{"compound": "Cs2CrSnBr6", "space_group": "P4/mmm", "method": "r2SCAN+rVV10", "net magnetic moment μ [μ_B/atom]": 0.40}
{"compound": "Cu3Li2Lu4Y", "space_group": "P4/mmm", "method": "DFT (r2SCAN)", "volumetric mass density [g/cm^3]": 7.81, "E_hull (compound itself excluded from the hull) [meV/atom]": 77, "cohesive energy (E_coh) [eV/atom]": 3.72, "DOS(EF) [per eV per atom]": 0.59}
{"compound": "I3OW", "space_group": "Immm", "method": "r2SCAN+rVV10", "lowest optical phonon frequency [1/cm]": 30, "maximum phonon frequency ω_max at Γ (with NAC) [1/cm]": 663}
{"compound": "NaCa3SbO6", "space_group": "R-3c", "system": "element: Sb", "method": "r2SCAN, harmonic", "r2SCAN rms vibrational amplitude of Sb per Cartesian direction at 298 K [angstrom]": 0.056}
{"compound": "BNZn", "space_group": "R-3m", "method": "r2SCAN+rVV10", "mean atomic volume [A^3/atom]": 11.8}
{"compound": "BaGa2GeS6", "space_group": "P1", "method": "DFT (r2SCAN)", "electronic contribution to the dielectric constant": 5.42}
{"compound": "GeNa2O3", "space_group": "Cmc21", "system": "gap: G0W0", "method": "the Bethe-Salpeter equation (on r2SCAN's bands)", "BSE-calculated electron–hole binding energy of the lowest-lying spin-singlet exciton [eV]": 1.130, "energy separation from S1 to the first bright excitonic state [meV]": 0.000, "splitting between the lowest singlet and the first non-dark singlet [meV]": 0.000, "total oscillator strength per unit volume of the lowest-energy bright exciton [per nm³]": 0.33, "first bright exciton's oscillator strength in its most strongly absorbed polarisation [per nm³]": 1.0, "exciton singlet–triplet splitting [meV]": 324.8}
{"compound": "LiAlC", "space_group": "P63mc", "method": "DFT (r2SCAN)", "net magnetic moment μ [μ_B/atom]": 0.00}